First-principles data

Crystal  Space group  experiment  Functional  Shear modulus μ [GPa]  Modulus of elasticity [GPa]  Transverse contraction ratio  D_calc [g cm⁻³]  Bulk modulus (K) [GPa]  Elastic anisotropy (universal index)
orthorhombic SrEr₂Se₄  Pnma, orthorhombic  density 6.44 g/cm³ (CaFe2O4 type, X-ray density)  r2SCAN+rVV10  31.7  80.8  0.28  6.53  59.6  0.17
monoclinic GdMoO₄Cl  C2/m, monoclinic  -  r²SCAN  21.0  57.5  0.37  4.70  74.7  6.5
hexagonal Y₃Mg₃CuSi₂  P-62m, hexagonal  -  r²SCAN  54.7  132  0.20  3.99  73.5  0.59
monoclinic NiCoMnSe₃  P2₁/m, monoclinic  -  r2SCAN+rVV10  20.0  49.5  0.24  5.96  28.2  2.6
tetragonal Sc₅RuAu₄  P4/mmm, tetragonal  -  r²SCAN  43.0  116  0.34  9.88  123  0.19
monoclinic YGaO₃  C2/c, monoclinic  -  r²SCAN  48.5  129  0.33  5.15  116  1.3
DyNiSn  Pnma  -  r²SCAN  46.5  121  0.30  9.37  97.9  0.43
Nb2Se9  P-1  -  r2SCAN+rVV10  11.9  30.1  0.27  5.21  18.0  2.1
SrCaTi2O6  Pmc21  -  r²SCAN  91.6  230  0.26  4.57  155  0.34
monoclinic Ca₂V₃O₈  C2/m, monoclinic  -  r2SCAN+U  57.6  151  0.31  3.83  130  0.58
orthorhombic HfCuZnSn  Pmmm, orthorhombic  -  r²SCAN  64.8  164  0.27  10.3  117  0.17
tetragonal Ni₃PtAl₄  P4/mmm, tetragonal  -  r²SCAN  65.3  175  0.34  8.01  183  3.5
tetragonal La₂NiGa₇  P4mm, tetragonal  -  r²SCAN  44.1  112  0.27  7.04  82.8  0.05
Ta2Nb5  C2/m  -  r²SCAN  40.4  113  0.40  10.9  183  0.57
monoclinic Zr₈C₃N₄  C2/m, monoclinic  -  r²SCAN  157  384  0.22  6.82  227  0.02
tetragonal Sc₅Rh₄In  P4/mmm, tetragonal  -  r²SCAN  27.3  74.6  0.37  7.04  66.3  30
orthorhombic CaSO₃ (calcium sulphite)  Ama2, orthorhombic  -  r²SCAN  27.4  72.5  0.32  2.86  66.9  0.63
CaCu2O4  Pmna  -  r²SCAN  39.7  104  0.31  4.51  82.1  2.4
tetragonal AgCd₂AlO₄  I-42m, tetragonal  -  r²SCAN  21.0  59.2  0.41  6.14  108  1.5
monoclinic Mg₄Pd₂In₅  P2/m, monoclinic  -  r²SCAN  24.5  64.4  0.31  6.37  57.5  0.51
monoclinic AgCrTiS₄  P2/m, monoclinic  -  r²SCAN  20.3  54.7  0.35  4.21  57.6  6.4
Pt5AgAs  P4/mmm  -  r²SCAN  55.6  153  0.38  17  206  0.67
hexagonal Y₃FeGa₃Sn₂  P-62m, hexagonal  -  r²SCAN  43.1  108  0.25  6.53  72.8  0.76
triclinic Na₄CoO₄  P-1, triclinic  density 2.87 g/cm³ (triclinic, directly measured, not X-ray density)  r2SCAN+U  27.9  72.0  0.29  2.94  56.8  0.47